When initially bare wurtzite ZnO(101̄0) with 4.5 O per 100 Å² each replaced by 2 F (1.34 nm² cell) is calculated with r²SCAN+rVV10, the change in the vacuum level from the unmodified surface, with potentials aligned deep in the slab is 1.26 eV.
We ran HSE06 on r²SCAN geometries on an O atom (bonded to 3 Ga; 2.82 Å from the defect) at interstitial H (charge -1; as H on metal; nearest metals Ga at 1.6 Å, Ga at 2.3 Å, Zn at 2.6 Å, Zn at 3.1 Å and Zn at 3.3 Å) in a-InGaZnO (In:Ga:Zn = 1:3:6) (remark: such values missed their lab check; a learned potential made the glass; usually not the lowest form at this charge) and found that its electric quadrupole coupling constant C_Q of the O-17 nucleus is 5.67 MHz.